Simulation summary

alpha-cristobalite SiO2 (101) surface carrying 4.9 × 10¹⁴ single silanols/cm², band of the antisymmetric C-H stretch of CH3 bonded to C (2 modes per cell) at the reacting site after the step O-H* + SiMe3(OEt) → O-SiMe2(OEt)* + CH4, 1.6 nm² cell
functional: GGA-PBEsol
remark: such values missed their lab check in r2SCAN+rVV10; the product may have lower forms
harmonic wavenumber (intensity-weighted mean): 3044 cm-1